Simulation summary

Crystal; Case; Functional; Remark; Initial-state O 1s binding energy relative to the average for oxygen in the defect-free film [eV]; Initial-state chemical shift of the O 1s XPS binding energy from the same atom's defect-free value [eV]
amorphous oxide with a metal composition of In:Ga:Zn = 1:4:1; "O atom (bonded to 1 In, 1 Ga and 1 Zn; 2.65 Å from the defect) at an O vacancy (charge +2; the missing O was bonded to 1 In and 2 Ga; nearest metals Ga at 2.1 Å, In at 2.1 Å, Ga at 2.6 Å, Ga at 3.0 Å and In at 3.5 Å)"; r2SCAN meta-GGA; "not checked against measurements; a learned potential made the glass; without the cell's charged background, about 0.2 eV higher per unit of positive charge; with the core hole its sign may differ"; -0.03; 0.15
amorphous In-Ga-Zn oxide (In:Ga:Zn = 2:1:2); "O atom (bonded to 2 In and 2 Zn; 3.14 Å from the defect) at an O vacancy holding one H (charge -1; as H on metal; the missing O was bonded to 1 In, 1 Ga and 1 Zn; nearest metals Ga at 1.5 Å, Zn at 1.9 Å, In at 2.0 Å, Zn at 3.4 Å and Zn at 3.7 Å)"; r2SCAN meta-GGA; "not checked against measurements; a learned potential made the glass; it may ionize in a larger cell; metals trap two of the electrons, and in HSE06 such forms are almost never as stable as charge +1; without the cell's charged background, about 0.2 eV higher per unit of positive charge; with the core hole its sign may differ"; 0.32; 0.01
amorphous oxide with a metal composition of In:Ga:Zn = 3:2:1; "O atom (bonded to 2 Ga and 1 Zn; 3.29 Å from the defect) at an O vacancy holding one H (charge +1; as H on metal; the missing O was bonded to 2 In, 1 Ga and 1 Zn; nearest metals Ga at 1.8 Å, Zn at 2.1 Å, In at 2.2 Å, In at 2.5 Å and In at 3.4 Å)"; r2SCAN meta-GGA; "not checked against measurements; a learned potential made the glass; without the cell's charged background, about 0.2 eV higher per unit of positive charge; with the core hole its sign may differ"; 0.03; 0.05
amorphous Ga-Zn mixed oxide with a molar Ga-to-Zn ratio of 1:2; "O atom (bonded to 1 Ga and 2 Zn; 2.77 Å from the defect) at interstitial H (charge -1; as a hydroxyl; nearest metals Ga at 2.5 Å, Zn at 2.6 Å, Ga at 2.7 Å, Zn at 2.7 Å and Zn at 2.7 Å)"; r2SCAN meta-GGA; "not checked against measurements; a learned potential made the glass; metals trap two of the electrons, and in HSE06 such forms are almost never as stable as charge +1; without the cell's charged background, about 0.2 eV higher per unit of positive charge; with the core hole its sign may differ"; -0.30; -0.16
amorphous oxide with a metal composition of In:Ga:Zn = 2:3:1; "O atom (bonded to 2 In and 1 Ga; to 3 In and 1 Ga without the defect; 2.98 Å from the defect) at an O vacancy holding one H (charge -1; as H on metal; the missing O was bonded to 3 In and 1 Ga; nearest metals Ga at 2.0 Å, In at 2.3 Å, In at 2.3 Å, In at 2.4 Å and Ga at 2.8 Å)"; r2SCAN meta-GGA; "not checked against measurements; a learned potential made the glass; it may ionize in a larger cell; metals trap two of the electrons, and in HSE06 such forms are almost never as stable as charge +1; includes a lasting rearrangement of the glass; without the cell's charged background, about 0.2 eV higher per unit of positive charge; with the core hole its sign may differ"; -0.28; -0.21
non-crystalline Ga2O3; "O atom (bonded to 3 Ga; 3.91 Å from the defect) at interstitial H (charge -1; as a hydroxyl; nearest metals Ga at 2.4 Å, Ga at 2.5 Å, Ga at 2.8 Å, Ga at 3.0 Å and Ga at 3.0 Å)"; r2SCAN meta-GGA; "not checked against measurements; a learned potential made the glass; metals trap two of the electrons; includes a lasting rearrangement of the glass; without the cell's charged background, about 0.2 eV higher per unit of positive charge; with the core hole its sign may differ"; -0.47; -0.25
amorphous In-Ga mixed oxide with a molar In-to-Ga ratio of 1:2; "O atom (bonded to 3 Ga; 3.31 Å from the defect) at interstitial H (charge -1; as H on metal; nearest metals Ga at 1.5 Å, In at 2.7 Å, Ga at 2.8 Å, Ga at 3.5 Å and Ga at 3.6 Å)"; r2SCAN meta-GGA; "not checked against measurements; a learned potential made the glass; usually not the lowest form at this charge; includes a lasting rearrangement of the glass; without the cell's charged background, about 0.2 eV higher per unit of positive charge; with the core hole its sign may differ"; 0.06; 0.19
amorphous oxide with a metal composition of In:Ga:Zn = 1:1:4; "O atom (bonded to 4 Zn; 3.51 Å from the defect) at an O vacancy holding one H (charge -1; as H on metal; the missing O was bonded to 1 In and 2 Zn; nearest metals Zn at 1.6 Å, Zn at 1.8 Å, In at 1.8 Å, In at 2.8 Å and Zn at 2.8 Å)"; r2SCAN meta-GGA; "not checked against measurements; a learned potential made the glass; metals trap two of the electrons, and in HSE06 such forms are almost never as stable as charge +1; without the cell's charged background, about 0.2 eV higher per unit of positive charge; with the core hole its sign may differ"; 0.50; -0.14
amorphous In-Ga-Zn oxide (In:Ga:Zn = 1:3:2); "O atom (neighbours Ga at 1.93 Å (which has 4 O), Ga at 1.93 Å (4 O), Zn at 1.99 Å (4 O), Zn at 2.16 Å (4 O); 1.76 Å from the defect) at an O vacancy (charge +2; the missing O was bonded to 1 In, 1 Ga and 2 Zn; nearest metals Ga at 2.0 Å, Zn at 2.1 Å, Zn at 2.5 Å, In at 2.7 Å and Ga at 3.5 Å)"; r2SCAN meta-GGA; "not checked against measurements; a learned potential made the glass; includes a lasting rearrangement of the glass; without the cell's charged background, about 0.2 eV higher per unit of positive charge; with the core hole its sign may differ"; 1.05; 1.49
amorphous In-Zn mixed oxide with a molar In-to-Zn ratio of 1:1; "O atom (bonded to 2 In and 2 Zn; 3.97 Å from the defect) at interstitial H (charge +1; as a hydroxyl; nearest metals In at 2.6 Å, In at 2.7 Å, In at 2.8 Å, Zn at 3.0 Å and In at 3.1 Å)"; r2SCAN meta-GGA; "not checked against measurements; a learned potential made the glass; without the cell's charged background, about 0.2 eV higher per unit of positive charge; with the core hole its sign may differ"; -0.18; 0.12
amorphous oxide with a metal composition of In:Ga:Zn = 2:1:1; "O atom (bonded to 2 In and 2 Zn; 3.52 Å from the defect) at an O vacancy with one H 2.6 Å away (charge -1; as H on metal; the missing O was bonded to 2 In and 2 Zn; the metals nearest to the vacant site are Zn at 1.6 Å, In at 1.9 Å, In at 2.1 Å, Zn at 2.5 Å and Zn at 3.5 Å)"; r2SCAN meta-GGA; "not checked against measurements; a learned potential made the glass; metals trap two of the electrons, and in HSE06 such forms are almost never as stable as charge +1; without the cell's charged background, about 0.2 eV higher per unit of positive charge; with the core hole its sign may differ"; 0.23; 0.04
amorphous In-Ga-Zn oxide (In:Ga:Zn = 3:1:1); "O atom (bonded to 3 In and 1 Zn; 2.64 Å from the defect) at an O vacancy holding one H (charge +1; as H on metal; the missing O was bonded to 2 In and 2 Zn; nearest metals Zn at 1.7 Å, Zn at 1.8 Å, In at 2.5 Å, In at 2.7 Å and Zn at 3.6 Å)"; r2SCAN meta-GGA; "not checked against measurements; a learned potential made the glass; without the cell's charged background, about 0.2 eV higher per unit of positive charge; with the core hole its sign may differ"; 0.51; 0.43
amorphous In-Ga-Zn oxide (In:Ga:Zn = 4:2:3); "O atom (bonded to 1 In, 1 Ga and 2 Zn; 3.51 Å from the defect) at an O vacancy (charge 0; the missing O was bonded to 2 In and 2 Zn; nearest metals Zn at 1.8 Å, In at 1.9 Å, Zn at 2.1 Å, In at 2.4 Å and Ga at 3.4 Å)"; r2SCAN meta-GGA; "not checked against measurements; a learned potential made the glass; with the core hole its sign may differ"; -0.01; 0.01
amorphous oxide with a metal composition of In:Ga:Zn = 2:1:3; "O atom (bonded to 2 In and 2 Zn; 2.90 Å from the defect) at two interstitial H from a split H2 (charge 0; as one H on metal and a hydroxyl; the metals nearest to either H are Zn at 1.7 Å, Zn at 1.8 Å, Zn at 2.2 Å, In at 2.6 Å and In at 2.8 Å)"; r2SCAN meta-GGA; "not checked against measurements; a learned potential made the glass; with the core hole its sign may differ"; -0.33; -0.03
amorphous oxide with a metal composition of In:Ga:Zn = 5:1:6; "O atom (bonded to 2 In and 2 Zn; 2.86 Å from the defect) at an O vacancy with one H 3.2 Å away (charge -1; as H on metal; the missing O was bonded to 1 In, 1 Ga and 1 Zn; the metals nearest to the vacant site are In at 1.7 Å, In at 2.0 Å, In at 2.3 Å, Zn at 2.3 Å and Zn at 3.7 Å)"; r2SCAN meta-GGA; "not checked against measurements; a learned potential made the glass; the structure isn't a minimum in HSE06; metals trap two of the electrons, and in HSE06 such forms are almost never as stable as charge +1; without the cell's charged background, about 0.2 eV higher per unit of positive charge; with the core hole its sign may differ"; -0.36; 0.13
amorphous In-Ga mixed oxide with a molar In-to-Ga ratio of 2:1; "O atom (bonded to 2 In and 2 Ga; 3.18 Å from the defect) at an O vacancy (charge +2; the missing O was bonded to 4 In; nearest metals In at 1.8 Å, In at 2.3 Å, In at 2.5 Å, In at 2.8 Å and Ga at 3.5 Å)"; r2SCAN meta-GGA; "not checked against measurements; a learned potential made the glass; includes a lasting rearrangement of the glass; without the cell's charged background, about 0.2 eV higher per unit of positive charge; with the core hole its sign may differ"; 0.52; 0.46
InGaZnO4 quenched into the amorphous state at 270 K ps⁻¹; "O atom (bonded to 1 Ga and 2 Zn; to 2 Ga and 2 Zn without the defect; 3.58 Å from the defect) at interstitial H (charge +1; as a hydroxyl; nearest metals Ga at 2.4 Å, Zn at 2.5 Å, Ga at 3.2 Å, Ga at 3.3 Å and In at 3.4 Å)"; r2SCAN meta-GGA; "not checked against measurements; a learned potential made the glass; without the cell's charged background, about 0.2 eV higher per unit of positive charge; with the core hole its sign may differ"; -0.02; -0.47
amorphous In-Ga-Zn oxide (In:Ga:Zn = 3:1:2); "O atom (bonded to 2 In and 1 Zn; to 3 In and 1 Zn without the defect; 2.69 Å from the defect) at an O vacancy holding two H (charge +2; as one H on metal and a hydroxyl; the missing O was bonded to 4 In; nearest metals In at 2.1 Å, In at 2.3 Å, In at 2.3 Å, In at 2.6 Å and Ga at 3.5 Å)"; r2SCAN meta-GGA; "not checked against measurements; a learned potential made the glass; without the cell's charged background, about 0.2 eV higher per unit of positive charge; with the core hole its sign may differ"; -0.46; -0.07
amorphous In-Zn mixed oxide with a molar In-to-Zn ratio of 2:1; "O atom (bonded to 2 In and 1 Zn; 2.10 Å from the defect) at interstitial H (charge -1; as a hydroxyl; nearest metals Zn at 2.4 Å, Zn at 2.5 Å, Zn at 2.5 Å, Zn at 2.6 Å and In at 3.0 Å)"; r2SCAN meta-GGA; "not checked against measurements; a learned potential made the glass; it may ionize in a larger cell; metals trap two of the electrons, and in HSE06 such forms are almost never as stable as charge +1; without the cell's charged background, about 0.2 eV higher per unit of positive charge; with the core hole its sign may differ"; -0.07; 0.04
amorphous In-Ga-Zn oxide (In:Ga:Zn = 1:2:1); "O atom (bonded to 3 Ga; 2.94 Å from the defect) at an O vacancy with one H 2.4 Å away (charge -1; as H on metal; the missing O was bonded to 3 Ga; the metals nearest to the vacant site are Ga at 1.4 Å, Zn at 2.0 Å, Ga at 2.3 Å, Zn at 3.0 Å and Ga at 3.2 Å)"; r2SCAN meta-GGA; "not checked against measurements; a learned potential made the glass; metals trap two of the electrons, and in HSE06 such forms are almost never as stable as charge +1; without the cell's charged background, about 0.2 eV higher per unit of positive charge; with the core hole its sign may differ"; 0.28; 0.31
amorphous Ga-Zn oxide (Ga:Zn = 1:1); "O atom (bonded to 2 Ga and 1 Zn; 3.39 Å from the defect) at an O vacancy (charge +2; the missing O was bonded to 2 Ga and 1 Zn; nearest metals Ga at 1.6 Å, Ga at 2.0 Å, Zn at 2.0 Å, Zn at 3.0 Å and Zn at 3.4 Å)"; r2SCAN meta-GGA; "not checked against measurements; a learned potential made the glass; includes a lasting rearrangement of the glass; without the cell's charged background, about 0.2 eV higher per unit of positive charge; with the core hole its sign may differ"; -0.02; 0.07
amorphous Ga-Zn oxide (Ga:Zn = 2:1); "O atom (bonded to 3 Ga; 3.14 Å from the defect) at interstitial H (charge +1; as a hydroxyl; nearest metals Ga at 2.5 Å, Zn at 2.6 Å, Ga at 3.2 Å, Zn at 3.3 Å and Ga at 3.3 Å)"; r2SCAN meta-GGA; "not checked against measurements; a learned potential made the glass; includes a lasting rearrangement of the glass; without the cell's charged background, about 0.2 eV higher per unit of positive charge; with the core hole its sign may differ"; 0.91; 0.09
amorphous In-Ga mixed oxide with a molar In-to-Ga ratio of 1:1; "O atom (bonded to 1 In and 2 Ga; 3.46 Å from the defect) at an O vacancy with one H 3.2 Å away (charge -1; as H on metal; the missing O was bonded to 3 In and 1 Ga; the metals nearest to the vacant site are Ga at 1.7 Å, In at 1.8 Å, In at 2.5 Å, Ga at 3.6 Å and Ga at 3.7 Å)"; r2SCAN meta-GGA; "not checked against measurements; a learned potential made the glass; metals trap two of the electrons, and in HSE06 such forms are almost never as stable as charge +1; without the cell's charged background, about 0.2 eV higher per unit of positive charge; with the core hole its sign may differ"; -0.18; -0.17
amorphous Ga-Zn mixed oxide with a molar Ga-to-Zn ratio of 1:5; "O atom (bonded to 4 Zn; 3.55 Å from the defect) at an O vacancy holding two H (charge 0; as two H on metals; the missing O was bonded to 1 Ga and 3 Zn; nearest metals Ga at 1.6 Å, Zn at 2.1 Å, Zn at 2.2 Å, Zn at 3.0 Å and Zn at 3.5 Å)"; r2SCAN meta-GGA; "not checked against measurements; a learned potential made the glass; includes a lasting rearrangement of the glass; with the core hole its sign may differ"; -0.48; 0.06